First-principles data

Crystal & Theory & Remark & Length of the breaking Mo-N bond in the transition state [Å] & ν‡ (magnitude of the imaginary frequency, fixed slab) [1/cm] & net atomic Bader charges summed over the adsorbate in the transition state [e] & ZPE correction to the forward barrier [eV] \\
\hline
the reaction Mo((CH3)3CN)2(CH3NCH2)(N(CH3)2)* → Mo((CH3)3CN)2(N(CH3)2)* + CH3NCH2* on Mo(111) & rev-vdW-DF2 & the barrier may be too low, as DFT didn't follow the whole path & 2.81 & 26 & -2.39 & 0.00 \\
the reaction Mo(HN(CH3)2)(N(CH3)2)2(NH)* → Mo(N(CH3)2)2(NH)* + HN(CH3)2* on Mo/N-terminated β-Mo2N(001) & rev-vdW-DF2 & the barrier may be too low, as DFT didn't follow the whole path & 3.63 & 33 & -0.75 & -0.08 \\